Computed values

Compound  Symmetry  Case  experimental value  Theory  Result
GaP  R-3m  -0.8% biaxial strain in the (10-10) plane  unstrained GaP (F-43m): hole mass 0.67 m_e (300 K)  PBE  hole mass (harmonic mean over directions) 0.215 m_e; energy relative to the unstrained cell 1.538 meV/atom; mean in-plane stress, positive in tension -1.353 GPa
Na4Br3Cl  Pm-3m  at 1.5 GPa  -  rev-vdW-DF2  hole mass (harmonic mean over directions) 0.971 m_e